{"formula": "gas-phase ion-pair formation e⁻ + Zr(MeCp)Me(OMe) → Zr(MeCp)Me⁺ + OCH3⁻ + e⁻", "xc": "PBE0-D3(BJ)//ωB97X-D3(BJ)", "remark": "not checked against measurements", "thermodynamic threshold energy at 0 K [eV]": 9.14}